Simulation summary

Compound	Symmetry	System	Functional	Remark	Result
reaction Ru(dmbd)(CO)3* → Ru(CO)3* + dmbd* on Al-terminated RuAl(100)	-	dmbd: 2,3-dimethylbutadiene	RPBE//rev-vdW-DF2	DFT didn't follow the whole path	E_TS relative to the gas-phase reactant 0.55 eV
InGaZnO4 in the amorphous phase	-	O atom (bonded to 2 In and 1 Zn; 3.27 Å from the defect) at an O vacancy holding one H (charge -1; as H on metal; the missing O was bonded to 2 Ga and 2 Zn; nearest metals Zn at 2.0 Å, Ga at 2.0 Å, Zn at 2.0 Å, Ga at 2.4 Å and Zn at 3.3 Å)	DFT (r2SCAN)	such values missed their lab check; a learned potential made the glass; metals trap two of the electrons, and in HSE06 such forms are almost never as stable as charge +1	nuclear quadrupole coupling constant C_Q of ¹⁷O 4.80 MHz; quadrupolar asymmetry 0.68
gas-phase dissociative electron attachment e⁻ + TiCl3(NHMe) → TiCl2(NHMe) + Cl⁻	-	-	B2GP-PLYP-D3(BJ)//ωB97X-D3(BJ)	not checked against measurements	0 K thermochemical threshold energy 0.75 eV
Laves phase Mg2Cu3Si	-	(0001)-oriented single crystal, current direction [11-20], completely diffuse boundary scattering at the surfaces	r2SCAN + a Boltzmann size-effect model	not checked against measurements; its bulk resistivity comes from a calculation that missed its lab check	resistivity at 295 K for a film thickness of 5 nm 22.0 uOhm cm; resistivity at 295 K for a film thickness of 10 nm 16.8 uOhm cm; resistivity at 295 K for a film thickness of 20 nm 13.7 uOhm cm
aqueous conversion of [Cu(NH3)(H2O)2]⁺ (distorted T-shaped, singlet) to [Cu(NH3)(H2O)]⁺ (linear, singlet)	-	reaction balanced with liquid water	PBE0-D3(BJ)/SMD//B3LYP-D4 with no outer waters	not checked against measurements	standard Gibbs energy change at 25 °C -3.7 kJ mol⁻¹
Cp adsorbed on Si-terminated Mo3Si(110)	-	-	rev-vdW-DF2	this method missed its lab check	formation energy ΔE_f with respect to gaseous CH4 and H2 5.17 eV
CH3F(ads) on TaSi2(10-12) with Si termination	-	-	optB88-vdW//rev-vdW-DF2	the same calculation in rev-vdW-DF2 missed its lab check	binding energy to the surface (negative if bound) -0.26 eV; E_f [CH4(g)/HF(g)/H2(g) reference] 0.81 eV
a-HfO2 slab with 6.7 surface OH per nm²	-	full inhibitor layer of diethyl sulfide (bound by Et2S → Et2S*), 1.19 nm² slab cell, inhibitor loading 2.5 molecules/nm²	rev-vdW-DF2//r2SCAN+rVV10	r2SCAN+rVV10 missed its lab check on layers' densities and losses; one patch of a glass that a learned potential made; this layer may not form	reaction energy per molecule, averaged over the layer -0.76 eV; reaction energy for re-adsorption of the most weakly bound molecule -0.67 eV
HBr on GaN(0001) with 75% of top Ga sites capped by OH and 25% by H2O	-	undissociated, 0.95 molecules/nm²	HSE06-D3//r2SCAN+rVV10	not checked against measurements; the slab has an unscreened polarization field; the surface is metastable, as it has a lower form; at best metastable, as a reacted form is lower in r2SCAN+rVV10	ΔE_ads (negative means binding) -0.25 eV
NiSi	No. 62	chlorine diffusing interstitially, stable configuration: substitutional Cl on the Si sublattice plus the ejected Si atom	RPBE on rescaled r2SCAN geometries	not checked against measurements; the small cell strains the interstitial, raising its energy; the small cell strains the saddle, raising its energy; an unconverged hop may be higher; a lower path may have been missed; reaching this path from the most stable site may cost more	migration barrier for 3D diffusion without ZPE correction 1.47 eV; 3D diffusion barrier with r2SCAN zero-point correction 1.47 eV
the reactant complex of the gas-phase protolysis Rh(C2H4)2Cp + HCOOH → Rh(C2H4)2(HCOO) + CpH	-	singlet	PBE0-D3(BJ)//ωB97X-D3(BJ)	not checked against measurements	H_rel (298 K, separated reactants as zero) -36.5 kJ mol⁻¹
solid Zn(ptac)2(CH4O)2 (CH4O has SMILES CO)	-	molecular crystal, sp. gr. P-1, Z(primitive) = 1	rev-vdW-DF2	-	mass per unit volume 1.574 g cm⁻³
hydroxylated β-Ga2O3(010) slab carrying 5.8 bridging and 5.8 terminal OH groups per square nanometer	-	band of the bend of OH bonded to two Ga (the 3rd highest in wavenumber of 6 such; 2 modes per cell), 1.4 nm² surface cell	DFT (PBEsol)	not checked against measurements	surface-normal component of the infrared intensity per cell 24 km/mol
bare Ru(0001)	-	ordered monolayer of the phosphonic acid C6H7O3P (R-PO(OH)2 → RPO3* + H2, R = phenyl), 4.54 molecules per nm², 2 per cell	rev-vdW-DF2	-	average number of bonds formed with the substrate 3 per molecule; average O(molecule)–Ru(surface) bond distance 2.04 Å
clean (100)-oriented TiN surface	-	reaction benzaldehyde → C7H5O* + H* (by C-H scission, on the surface's metal atoms), surface cell area 1.16 nm², p = 10 Pa	transition-state theory on optB88-vdW//r2SCAN+rVV10	r2SCAN+rVV10 missed its lab check on sticking probabilities	E_a(from adsorbed state, 250 °C) in the Arrhenius rate law 1.73 eV; common logarithm of the forward reaction rate coefficient (per second, from the adsorbed state) at 250 °C -3.0; log10 of the reactive sticking coefficient at 250 °C -2.9
an isolated pair of neutral Na and La atoms	-	lowest electronic state found, the interaction energy over the bare nuclei's repulsion	scalar-relativistic r2SCAN	not checked against measurements; r2SCAN's free La atom has a configuration that isn't the lowest in CCSD(T)	screening function at an interatomic distance of 0.9 Å 0.0156; screening function at an interatomic distance of 1 Å 0.0115; screening function at an interatomic distance of 1.1 Å 0.00874; screening function at an interatomic distance of 1.2 Å 0.00683; screening function at an interatomic distance of 1.3 Å 0.00539; screening function at an interatomic distance of 1.4 Å 0.00424